According to PET-OMAD-S (machine-learned potential), S substituting for Se (next to 6 Sb) in GeSb2Se4 [R3m] (1 in 16) (remark: doubtful: it includes the strain energy of another functional's geometry) has a substitutional energy of 0.0 eV.
At the PBE0@PBE level, the (10-10) surface of wurtzite AlN [P63mc] (8.1 Å film) shows a calculated energy band gap of 4.5 eV. In the lab, bulk AlN (wurtzite, P63mc) shows a band gap of 6.2 eV (300 K, direct).
According to DFT-PBEsol, the (110) face of sinoite (Si$_{2}$N$_{2}$O) (4.7 Å thick layer) has an electron affinity of 3.4 eV.
At the MACE-MPA-0 (machine-learned potential) level, tetragonal Sr$_{2}$HfTiO$_{6}$ [#87] (remark: without LO-TO splitting) shows a maximum zone-center phonon frequency (no LO-TO splitting) of 795 cm^-1.